Zn₂PN₃ (No. 9) by r²SCAN => shear modulus 104 GPa, Young's modulus 265 GPa
Tl₂Hg₂Cd₄Te₇ (No. 102) by r2SCAN+rVV10 => volume 35.3 Å³ per atom
FeNi₄SiTe₂ (No. 160) by r²SCAN => largest atomic moment 3.20 μB, magnetisation 0.00 T, size of the spin polarisation at Fermi level 0.00 %, lead of parallel spins over the best other order -109 meV per magnetic atom
Ac₂NiCrO₆ (No. 12) by r2SCAN+U => energy of formation -2.86 eV per atom
Cu₈Mg₃O₁₆ (No. 81) by r²SCAN => bulk modulus 103 GPa
Al₂V₂S₅ (No. 166) by r2SCAN+rVV10 => net moment 0.00 μB per atom
tetragonal V₅Si₃, (321) surface plane by r²SCAN => work function 4.22 eV
NaNO3 (P4332) by r²SCAN => net moment 0.00 μB per atom
Hf₂GeO₆ (No. 19) by r2SCAN+U => density 8.92 g/cm³
WMo₂N₃ (No. 186) by r²SCAN => net moment 0.00 μB per atom
PBrCl₄ (No. 129) by HSE06 => theoretical least direct gap 3.50 eV
Sc₂VN₃ (No. 12) by r²SCAN => density 4.84 g/cm³, energy above competing phases 54 meV/atom, cohesive energy 6.37 eV/atom, states at Fermi level 0.18 per eV per atom
Ga2O (I-42d), no spin by r²SCAN => volume 14.8 Å³ per atom
Y₂RuO₅ (No. 12) by r2SCAN+rVV10 (remark: the magnetic order is undecided) => net moment 0.00 μB per atom
Cs3SiTe3 (C2/m) by diffusion Monte Carlo on cohesion (with LDA's fixed nodes) => cohesive energy by diffusion Monte Carlo 3.09 eV per atom
Ru₃IrO₈ (No. 71) by r²SCAN => largest atomic moment 0.66 μB, magnetisation 0.05 T, size of the spin polarisation at Fermi level 6 %, lead of parallel spins over the best other order -11 meV per magnetic atom